Computed values

We ran rSCAN on Ge4SSe3 (Pm) and found that its electron effective mass m* is 0.25 m₀.

When GaAl7N8 (P3m1) (-2.25% biaxial strain in the (0001) plane) is calculated with mBJ, the electron effective mass m* is 0.40 m₀.